Relaxed structures from a DFT study of SiH2Cl adsorbed on Si-terminated tetragonal WSi2(112) precovered with 4.8 CH3 per nm²

They can include metastable forms and reference structures, such as a clean host or a free molecule. Learned potentials proposed many of the starting structures, and made any amorphous part.

A slab (C6ClH20Si61W24), relaxed in rev-vdW-DF2 with the first 48 atoms held:
112
Lattice="12.8777 0 0 -3.2607 9.6582 0 0 0 25" pbc="T T F"
Si 3.079 3.092 6
Si 9.518 3.092 6
Si -0.154 6.311 6
Si 6.285 6.311 6
Si 3.051 9.531 6
Si 9.49 9.531 6
Si 5.51 2.3 6.67
Si 11.949 2.3 6.67
Si 2.276 5.519 6.67
Si 8.715 5.519 6.67
Si -0.957 8.739 6.67
Si 5.482 8.739 6.67
W 1.479 1.485 7.322
W 7.918 1.485 7.322
W 4.685 4.705 7.322
W 11.124 4.705 7.322
W 1.451 7.924 7.322
W 7.89 7.924 7.322
Si 3.887 0.671 7.973
Si 10.326 0.671 7.973
Si 0.654 3.89 7.973
Si 7.093 3.89 7.973
Si 3.86 7.109 7.973
Si 10.299 7.109 7.973
Si 3.085 3.098 8.643
Si 9.524 3.098 8.643
Si -0.148 6.317 8.643
Si 6.29 6.317 8.643
Si 3.057 9.537 8.643
Si 9.496 9.537 8.643
W 5.493 2.283 9.294
W 11.932 2.283 9.294
W 2.26 5.503 9.294
W 8.699 5.503 9.294
W -0.973 8.722 9.294
W 5.465 8.722 9.294
Si 1.462 1.468 9.946
Si 7.901 1.468 9.946
Si 4.668 4.688 9.946
Si 11.107 4.688 9.946
Si 1.435 7.907 9.946
Si 7.874 7.907 9.946
Si 3.893 0.676 10.616
Si 10.332 0.676 10.616
Si 0.66 3.896 10.616
Si 7.099 3.896 10.616
Si 3.866 7.115 10.616
Si 10.304 7.115 10.616
W 3.096 3.099 11.267
W 9.529 3.074 11.267
W -0.144 6.319 11.251
W 6.293 6.317 11.265
W 3.045 9.539 11.251
W 9.481 9.54 11.278
Si 5.389 8.825 11.848
Si 5.514 2.303 11.908
Si 11.935 2.291 11.906
Si 2.286 5.504 11.892
Si 8.691 5.496 11.921
Si -0.943 8.734 11.887
Si 8.038 7.863 12.579
Si 4.707 4.715 12.714
Si 1.463 1.453 12.81
Si 11.121 4.671 12.774
Si 1.419 7.891 12.765
Si 7.867 1.443 12.856
W 3.904 0.679 13.133
W 0.68 3.904 13.116
W 10.356 7.118 13.139
W 7.118 3.903 13.171
W 3.846 7.1 13.152
W 10.35 0.702 13.273
Si 9.514 3.07 13.839
Si 3.068 3.059 13.862
Si -0.183 6.257 13.853
Si 6.118 7.993 13.927
Si 2.998 9.418 13.896
Si 9.499 9.452 13.901
Si -0.618 2.204 14.522
Si 5.678 2.163 14.533
Si 8.977 5.406 14.539
Si 2.215 5.607 14.518
Si -0.864 8.765 14.521
Si 5.974 5.726 14.591
Si 9.578 0.553 15.732
H 8.183 0.059 16.006
C 5.671 2.052 16.436
C -0.435 2.353 16.407
C 9.117 5.38 16.434
C 2.074 5.61 16.425
C 5.56 5.637 16.439
C -0.885 8.721 16.42
H 9.65 1.805 16.568
H 0.636 2.539 16.595
H 4.714 4.956 16.598
H 10.192 5.352 16.68
H 1.013 5.577 16.715
H 2.181 0.076 16.808
H 5.28 1.076 16.759
H 6.694 2.174 16.823
H -0.992 3.238 16.755
H 2.538 6.513 16.848
H 5.286 6.633 16.818
H -1.652 8.035 16.807
H 0.106 8.403 16.787
H 5.042 2.842 16.869
H 8.626 4.505 16.883
H 2.567 4.727 16.86
H 8.696 6.303 16.861
H 12.119 1.474 16.978
H 6.418 5.262 17.016
Cl 7.456 8.842 16.95

A slab (C6ClH20Si61W24), relaxed in rev-vdW-DF2 with the first 48 atoms held:
112
Lattice="12.8777 0 0 -3.2607 9.6582 0 0 0 25" pbc="T T F"
Si 3.079 3.092 6
Si 9.518 3.092 6
Si -0.154 6.311 6
Si 6.285 6.311 6
Si 3.051 9.531 6
Si 9.49 9.531 6
Si 5.51 2.3 6.67
Si 11.949 2.3 6.67
Si 2.276 5.519 6.67
Si 8.715 5.519 6.67
Si -0.957 8.739 6.67
Si 5.482 8.739 6.67
W 1.479 1.485 7.322
W 7.918 1.485 7.322
W 4.685 4.705 7.322
W 11.124 4.705 7.322
W 1.451 7.924 7.322
W 7.89 7.924 7.322
Si 3.887 0.671 7.973
Si 10.326 0.671 7.973
Si 0.654 3.89 7.973
Si 7.093 3.89 7.973
Si 3.86 7.109 7.973
Si 10.299 7.109 7.973
Si 3.085 3.098 8.643
Si 9.524 3.098 8.643
Si -0.148 6.317 8.643
Si 6.29 6.317 8.643
Si 3.057 9.537 8.643
Si 9.496 9.537 8.643
W 5.493 2.283 9.294
W 11.932 2.283 9.294
W 2.26 5.503 9.294
W 8.699 5.503 9.294
W -0.973 8.722 9.294
W 5.465 8.722 9.294
Si 1.462 1.468 9.946
Si 7.901 1.468 9.946
Si 4.668 4.688 9.946
Si 11.107 4.688 9.946
Si 1.435 7.907 9.946
Si 7.874 7.907 9.946
Si 3.893 0.676 10.616
Si 10.332 0.676 10.616
Si 0.66 3.896 10.616
Si 7.099 3.896 10.616
Si 3.866 7.115 10.616
Si 10.304 7.115 10.616
W 3.046 9.539 11.249
W 3.095 3.097 11.265
W 9.531 3.075 11.267
W -0.144 6.319 11.251
W 6.293 6.317 11.263
W 9.478 9.539 11.277
Si 5.517 2.302 11.906
Si 11.931 2.292 11.909
Si 2.287 5.503 11.889
Si 8.691 5.499 11.919
Si -0.944 8.734 11.885
Si 5.393 8.821 11.853
Si 8.024 7.863 12.59
Si 4.707 4.715 12.714
Si 1.472 1.457 12.791
Si 11.117 4.667 12.779
Si 1.423 7.89 12.762
Si 7.871 1.442 12.881
W 3.906 0.679 13.132
W 0.683 3.907 13.115
W 3.846 7.101 13.146
W 10.355 7.117 13.138
W 7.116 3.907 13.168
W 10.355 0.697 13.293
Si 9.509 3.059 13.85
Si -0.179 6.253 13.85
Si 3.074 3.061 13.859
Si 3.007 9.421 13.894
Si 9.513 9.442 13.886
Si 6.09 8.023 13.964
Si -0.542 2.164 14.521
Si 5.656 2.183 14.53
Si 8.97 5.399 14.531
Si 2.233 5.597 14.516
Si -0.821 8.732 14.518
Si 5.98 5.742 14.587
Si 9.942 0.464 15.853
C 5.601 2.092 16.431
C -0.273 2.29 16.404
C 9.11 5.417 16.43
C 2.099 5.617 16.423
C 5.596 5.6 16.438
C -0.848 8.702 16.419
H 0.803 2.5 16.524
H 9.901 1.744 16.635
H 4.688 5 16.584
H 7.69 9.249 16.556
H 10.185 5.414 16.677
H 1.038 5.643 16.716
Cl 4.885 9.266 16.687
H 2.165 0.049 16.796
H 5.235 1.106 16.753
H 4.926 2.863 16.828
H -0.828 3.157 16.797
H 8.672 6.342 16.839
H 2.612 6.498 16.838
H -1.578 7.979 16.811
H 0.157 8.44 16.789
H 6.604 2.251 16.854
H 8.634 4.544 16.901
H 2.543 4.712 16.863
H 5.424 6.595 16.874
H 12.344 1.402 16.994
H 6.421 5.106 16.968

A slab (C6H18Si60W24), relaxed in rev-vdW-DF2 with the first 48 atoms held:
108
Lattice="12.8777 0 0 -3.2607 9.6582 0 0 0 25" pbc="T T F"
Si 3.079 3.092 6
Si 9.518 3.092 6
Si -0.154 6.311 6
Si 6.285 6.311 6
Si 3.051 9.531 6
Si 9.49 9.531 6
Si 5.51 2.3 6.67
Si 11.949 2.3 6.67
Si 2.276 5.519 6.67
Si 8.715 5.519 6.67
Si -0.957 8.739 6.67
Si 5.482 8.739 6.67
W 1.479 1.485 7.322
W 7.918 1.485 7.322
W 4.685 4.705 7.322
W 11.124 4.705 7.322
W 1.451 7.924 7.322
W 7.89 7.924 7.322
Si 3.887 0.671 7.973
Si 10.326 0.671 7.973
Si 0.654 3.89 7.973
Si 7.093 3.89 7.973
Si 3.86 7.109 7.973
Si 10.299 7.109 7.973
Si 3.085 3.098 8.643
Si 9.524 3.098 8.643
Si -0.148 6.317 8.643
Si 6.29 6.317 8.643
Si 3.057 9.537 8.643
Si 9.496 9.537 8.643
W 5.493 2.283 9.294
W 11.932 2.283 9.294
W 2.26 5.503 9.294
W 8.699 5.503 9.294
W -0.973 8.722 9.294
W 5.465 8.722 9.294
Si 1.462 1.468 9.946
Si 7.901 1.468 9.946
Si 4.668 4.688 9.946
Si 11.107 4.688 9.946
Si 1.435 7.907 9.946
Si 7.874 7.907 9.946
Si 3.893 0.676 10.616
Si 10.332 0.676 10.616
Si 0.66 3.896 10.616
Si 7.099 3.896 10.616
Si 3.866 7.115 10.616
Si 10.304 7.115 10.616
W 6.283 6.307 11.234
W 3.089 3.1 11.268
W 9.524 3.093 11.258
W -0.145 6.32 11.256
W 3.057 9.537 11.255
W 9.486 9.537 11.264
Si 5.513 2.308 11.903
Si 11.946 2.297 11.886
Si 2.288 5.51 11.898
Si 8.683 5.517 11.905
Si -0.952 8.741 11.884
Si 5.439 8.75 11.871
Si 4.707 4.728 12.737
Si 7.938 7.881 12.657
Si 1.454 1.458 12.828
Si 7.887 1.459 12.823
Si 11.094 4.677 12.78
Si 1.425 7.898 12.782
W 3.908 0.685 13.131
W 0.664 3.908 13.133
W 10.326 7.128 13.138
W 10.364 0.694 13.166
W 7.117 3.929 13.158
W 3.871 7.122 13.165
Si 3.064 3.07 13.866
Si 9.493 3.053 13.862
Si -0.199 6.276 13.856
Si 3.014 9.46 13.877
Si 9.471 9.484 13.875
Si 5.947 8.358 14.2
Si 5.652 2.226 14.526
Si 12.021 2.347 14.514
Si 8.831 5.506 14.507
Si 2.219 5.614 14.524
Si 6.037 5.946 14.485
Si -0.911 8.8 14.506
C 5.604 5.734 16.334
C 5.695 2.06 16.426
C 12.014 2.303 16.416
H 4.808 4.981 16.418
C 9.069 5.458 16.401
C 2.052 5.609 16.428
C -0.921 8.777 16.409
H 10.153 5.385 16.59
H 6.735 1.869 16.736
H 1.032 5.308 16.711
H 2.142 0.136 16.785
H 5.064 1.223 16.758
H 11.32 1.544 16.805
H 0.155 2.087 16.777
H 11.722 3.292 16.803
H 2.263 6.612 16.83
H 5.223 6.675 16.758
H -1.679 8.089 16.809
H 0.073 8.469 16.772
H 5.358 2.982 16.92
H 8.563 4.606 16.878
H 2.757 4.901 16.888
H 6.461 5.392 16.928
H 8.713 6.397 16.855
